Calculated properties

PBE+D3(BJ) run on Zr2SSeTe2 (P3m1) (remark: doubtful) finished: density of electronic states g(E) within roughly 0.2 eV on either side of the Fermi level = 0.211 states/eV per atom